## AgAu6 (P4/mmm, no. 123)
r2SCAN results
plasma frequency: 5.82 eV
rms Fermi velocity: 11.1 ×10⁵ m/s
resistivity times mean free path: 17.2 ×10⁻¹⁶ Ω m²
lowest plasma frequency: 5.61 eV
highest plasma frequency: 5.92 eV
resistivity times mean free path along best axis: 17.1 ×10⁻¹⁶ Ω m²